First-principles data

At the PBEsol level, amorphous Pt2Al3 (melt-quenched) (remark: a learned potential made the glass) shows a typical Pt–Pt nearest-neighbor distance of 2.86 Å, a typical d(Pt–nearest Al) of 2.48 Å and a typical Al–Al nearest-neighbor distance of 2.73 Å.